With vdW-DF3-opt1, we obtain for MgCu3B (space group Pm-3m, cubic) a density of states within about 0.2 eV of the Fermi level of 0.318 states/eV per atom.
With MS2, we obtain for Ta2Ru (space group I4/mmm, tetragonal) a density of states within about 0.2 eV of the Fermi level of 0.915 states/eV per atom and a mean Fermi velocity of 3.750 10⁵ m/s.
With BLYP, we obtain for BaFeRhP2 (space group I-4m2, tetragonal) (+0.5% [001] uniaxial strain) a density of states within about 0.2 eV of the Fermi level of 0.435 states/eV per atom.
With r2SCAN+D3(BJ), we obtain for Hf3S3Se2Te (space group P3m1) (+0.75% biaxial strain in the (0001) plane) a density of states within about 0.2 eV of the Fermi level of 0.141 states/eV per atom, an energy relative to the unstrained cell of 1.298 meV/atom and a mean in-plane stress, positive in tension of 1.094 GPa.
With PBEsol, we obtain for ScZr4Ga (space group Cmmm, orthorhombic) a density of states within about 0.2 eV of the Fermi level of 1.085 states/eV per atom, a shear modulus (Hill average) of 20.34 GPa, a Young's modulus (Hill average) of 56.76 GPa, a Poisson's ratio (Hill average) of 0.396, a longitudinal speed of sound in a polycrystal of 4.295 km/s and a transverse speed of sound in a polycrystal of 1.786 km/s.
With r²SCAN, we obtain for Au2CuSn (space group R3m, rhombohedral) a density of states within about 0.2 eV of the Fermi level of 0.322 states/eV per atom and a mean Fermi velocity of 10.47 10⁵ m/s.
With HSE06, we obtain for SrIrRhSe6 (space group P312, trigonal) a density of states within about 0.2 eV of the Fermi level of 0.297 states/eV per atom, an elastic constant C11 of 125.9 GPa, an elastic constant C12 of 73.85 GPa, an elastic constant C13 of 55.91 GPa, an elastic constant C33 of 109.7 GPa and an elastic constant C44 of -2.11 GPa.
With LDA, we obtain for Zr2NbNi2 (space group Immm, orthorhombic) a density of states within about 0.2 eV of the Fermi level of 1.173 states/eV per atom.